{"compound": "rhombohedral In2Ga3P4As", "space_group": "R3m", "method": "GGA-PBEsol", "remark": "doubtful: the gap is so narrow that the bands may be inverted", "hole conductivity effective mass (directional harmonic mean) [mₑ]": 0.140}